Calculated properties

AuCsO in I4/mmm, No. 139 was studied in r2SCAN meta-GGA, where its bulk elastic modulus equals 27 GPa.
MnTiSb in P4/nmm, No. 129 was studied in DFT (PBEsol), where its bulk elastic modulus equals 126 GPa.
ordered AcOBr0.75Cl0.25 in I4mm, No. 107 was studied in DFT (PBEsol), where its bulk elastic modulus equals 63 GPa.
Co2Ir in C2/m, No. 12 was studied in SevenNet-l3i5 (machine-learned potential), where its bulk elastic modulus equals 238 GPa.
Ti4SiBi2 in I4/mcm was studied in DFT (PBEsol), where its bulk elastic modulus equals 94 GPa.
Within DFT (PBEsol), Pd3PtCd2 in P4/mmm is found to have a bulk elastic modulus of 167 GPa.
ordered Hf0.25Ti0.75NiSi in P-43m, No. 215 was studied in MACE-MPA-0 (machine-learned potential), where its bulk elastic modulus equals 149 GPa.
Within r2SCAN meta-GGA, Ca4AgAu2Bi in R-3m is found to have a bulk elastic modulus of 40 GPa.
Within SevenNet-0 (machine-learned potential), Fe3PtNi2 in P4/mmm is found to have a bulk elastic modulus of 191 GPa.
Within SevenNet-l3i5 (machine-learned potential), Mn3CrTa2 in R-3m, No. 166 is found to have a bulk elastic modulus of 210 GPa.
Within DFT (PBEsol), Zn2Ni6Ge in P-62m, No. 189 is found to have a bulk elastic modulus of 191 GPa.
Sc4SbTeSeS in P2/m was studied in HSE06 hybrid DFT, where its bulk elastic modulus equals 82 GPa.
ZnMgGe3O8 in Cm, No. 8 was studied in DFT (PBEsol), where its bulk elastic modulus equals 156 GPa.
Within r2SCAN meta-GGA, GaAlIn4Zr6 in I4/mmm, No. 139 is found to have a bulk elastic modulus of 103 GPa.
Cu4Ni5 in I4/mmm, No. 139 was studied in MACE-MPA-0 (machine-learned potential), where its bulk elastic modulus equals 162 GPa.
Within MACE-MPA-0 (machine-learned potential), Cu2Pd3Ni3Pt4 in I4/mmm, No. 139 is found to have a bulk elastic modulus of 189 GPa.
Within DFT (PBEsol), La6IrRhO14 in C2/m (remark: doubtful) is found to have a bulk elastic modulus of 121 GPa.
Hf2TaW3Sn2 in Cm was studied in PET-OMat-S (machine-learned potential), where its bulk elastic modulus equals 163 GPa.
Within EAM (force field), Mo10WTiTa4 in Cmmm, No. 65 is found to have a bulk elastic modulus of 239 GPa.
Within PET-OMat-S (machine-learned potential), Cd3Zn3TeS3Se2 in Cm is found to have a bulk elastic modulus of 51 GPa.
Within PET-OMat-S (machine-learned potential), RbKMn2Cl6 in Cmmm is found to have a bulk elastic modulus of 32 GPa.
Pd4Pt2Y2B in I4/mmm, No. 139 was studied in MACE-MPA-0 (machine-learned potential) (remark: doubtful: the cell is unstable against strain in DFT), where its bulk elastic modulus equals 161 GPa.
RuSbAs in P21/c, No. 14 was studied in DFT (PBEsol), where its bulk elastic modulus equals 147 GPa.
SnGe4CSi2 in P1, No. 1 was studied in DFT (PBEsol), where its bulk elastic modulus equals 88 GPa.